Computed values

When ordered Al0.625In0.375 (No. 38) is calculated with mBEEF (remark: doubtful: the cell and its end members may not have kept one structure), the mixing enthalpy (reference states: Al and In, both in space group P63/mmc) is 136.9 meV atom⁻¹.